We ran PBEsol on In₃Ir₃NbTa₂ (Amm2) and found that its volume is 16.8 Å³ per atom.
We ran LDA on AgCo4 (I4/m) (+1.5% biaxial strain in the (001) plane) and found that its computed band gap is 0.00 eV.
When SnLi₂GeO₄ (Cm) is calculated with HSE06, the computed band gap is 3.86 eV.
We ran PBEsol on Au3Li4 (Immm) and found that its energy of formation is -0.49 eV per atom.